orthorhombic YMoB4 (No. 55), temperature: 334, mass of: Mo, mass: 52.0 | Boltzmann equation in r2SCAN, with Mo's mass set to 52 | orientation-averaged phonon thermal conductivity at 334 K from the Boltzmann transport equation using r²SCAN and a modified mass for one element: 31.35 W m-1 K-1 | phonon thermal conductivity κ_ph in the highest-κ direction at 334 K, from the Boltzmann equation with r2SCAN and a modified mass for one element: 35.27 W m-1 K-1 | κ_lat along the lowest-conductivity axis (T = 334 K, BTE, r²SCAN, mass of one atomic species changed): 28.25 W m-1 K-1 | ratio of maximum to minimum directional lattice thermal conductivity at 334 K from the Boltzmann transport equation with r2SCAN and an altered atomic mass for one element: 1.25 | orientationally averaged lattice thermal conductivity κ_l at 334 K with monoisotopic elements and mass substitution on one species (Peierls–Boltzmann equation, r2SCAN): 33.11 W m-1 K-1 | average frequency-normalised phonon broadening at 334 K from Boltzmann transport in r2SCAN with a modified mass for one element: 0.40 %